DFT results

Q: What does DFT-PBEsol give for IrNiPt2Si4 [Pm]?
A: The ⟨d⟩ from the Ir site to its 10 NNs is 2.595 Å.

Q: What does DFT-PBE give for CoIr3Si4 [Pm]?
A: The ⟨d⟩ from the Ir site to its 10 NNs is 2.652 Å.